According to PBE0-D3(BJ)//ωB97X-D3(BJ), gaseous Pt(CO)3(SMe2) (name: tricarbonyl(dimethyl sulfide)platinum) (remark: not checked against measurements) has an IE_v of 7.94 eV, an adiabatic ionization potential of 7.36 eV, an AEA to a weakly bound anionic complex of fragments of 1.18 eV and a VDE (fragmented anion, loosely held together) of 1.70 eV.
According to HISS, a V_Be center in bromellite (BeO) (net spin 2 μB at charge 0 and 1 μB at charge -1) (remark: the carrier changes its orbital on the way; such barriers missed their lab check, and real ones can be far lower) has a hole capture barrier from Marcus theory (initial charge state -1) of 0.16 eV.
According to r2SCAN ΔSCF, an O atom (of a hydroxyl; neighbours In at 2.17 Å (which has 6 O), In at 2.27 Å (5 O), Zn at 2.34 Å (5 O); H at 0.986 Å; 0.99 Å from the defect) at interstitial H (charge -1; as a hydroxyl; nearest metals Ga at 2.4 Å, In at 2.6 Å, In at 2.7 Å, In at 2.7 Å and In at 3.2 Å) in In-Ga-Zn oxide (amorphous, 10:1:1 metal atomic ratio) (remark: a learned potential made the glass; metals trap two of the electrons, and in HSE06 such forms are almost never as stable as charge +1; includes a lasting rearrangement of the glass; without the cell's charged background, about 0.2 eV higher per unit of positive charge) has a ΔEB(O 1s) with respect to the pristine-film O average of 1.03 eV.
According to harmonic transition-state theory on r2SCAN+rVV10//rev-vdW-DF2, CoH(PF3)4(ads) → Co(PF3)4(ads) + H(ads) on CoSi2(111) (Si termination, Co precoverage 6.1 nm⁻²) (1.49 nm² cell) (remark: the same calculation in rev-vdW-DF2 missed its lab check on clean surfaces' barriers; may include the slab's own magnetism; an adsorbed state may be short-lived; the barrier may be far too high, as the path may not begin at the reactant's lowest pose; the program warned about an electronic state; only an estimate, as no saddle converged; may be too fast, as any rise to the separated fragments isn't counted) has a 200 °C forward rate constant, log10(k/s⁻¹) of 9.7, a 300 °C forward rate constant, log10(k/s⁻¹) of 10.0 and a 400 °C forward rate constant, log10(k/s⁻¹) of 10.1.
At the ωB97M-V//ωB97X-D3(BJ) level, gaseous Mn(OH)(acac)⁻ (quintet, anion of: (acetylacetonato)(hydroxo)manganese) (remark: spin-contaminated) shows a quintet → septet electronic energy change ΔEel of 0.21 eV.
According to PBEsol on HSE06 geometries, a Sc_La center in hexagonal La2O3 (charge +1, spin 1/2, about Cs symmetry, nucleus: Sc with 4 O at 1.99 to 2.02 Å, part of the defect, 3.15 Å from the atom with the most spin) (remark: transition-metal guests' couplings missed their lab check) has a ⁴⁵Sc isotropic hfc constant of -3.05 MHz and a ⁴⁵Sc dipolar hyperfine coupling constant T (A∥ = a_iso + 2T) of -0.47 MHz.
According to PBEsol ΔSCF on r2SCAN+rVV10 geometries, a Si atom (bonded to 2 H and 2 N, and to O of the surface) of intact adsorbed SiH2(NEt2)2 on non-crystalline InGaZnO4 carrying 6.9 OH per nm² of surface (coverage 0.43 per nm²) (remark: its lab check passed, but had no case like this; one small patch, and a learned potential made the glass; the surface is metastable, as it has a lower form; at best metastable, as a reacted form is lower; a bond of the surface opens) has an EB(Si 2p3/2) (adsorbate-free surface E_vac = 0, calibrated to one experimental line) of 105.20 eV.
According to rev-vdW-DF2, H2 adsorbed on Ru/Si-terminated CsCl-type RuSi(110) precovered with 15.4 F per nm² (0.97 nm² cell) (remark: the layer has a lower arrangement that the search missed; the search may have missed a lower arrangement of the layer; may include a further rebuilding of the surface; the layer is metastable; a rough estimate, and no saddle) has a ΔE_pen of the molecule through the layer, relative to the free gas-phase molecule of 0.96 eV.